Crystal, Case, Functional, Remark, Shortest Ta–N bond length [angstrom], Ta-N bond length (max) [angstrom], Distance from surface Ta to the bonded S atom of the adsorbate [angstrom]
"bare cubic TaN(100), distorted", "surface Ta atom (bonded to 5 N, and to S of the adsorbate; 0.6 Å below the adsorbate-free surface's top heavy atom; one of 2 alike) beside reacted H2S (split into SH (on Ta) and H (on Ta)), coverage 0.65 per nm²", r2SCAN+rVV10, "the thin slab distorts; the surface is metastable, as it has a lower form; other products may be lower", 2.20, 2.40, 2.62